Calculated properties

Tl2BeSnTe4 (I-42m) | r2SCAN+rVV10 | formation energy: -0.3 eV per atom
LiCaP (Pnma) | hybrid DFT (HSE06) | formation energy: -1.1 eV per atom
cubic BaSnO3 (Pm-3m) | r2SCAN0 | formation energy: -2.5 eV per atom
BiSbO4 (P-1) | DFT (r2SCAN) | formation energy: -1.5 eV per atom
RbCa2Nb3O10 (P4/mmm) | DFT (r2SCAN) | formation energy: -3.0 eV per atom
Sc2CuSb3 (P21/m), spin-restricted | r2SCAN+rVV10 | formation energy: -0.6 eV per atom
Sc2GeSe (R-3m) | DFT (r2SCAN) | formation energy: -1.4 eV per atom
BaPd5 (P6/mmm) | DFT (r2SCAN) | formation energy: -0.4 eV per atom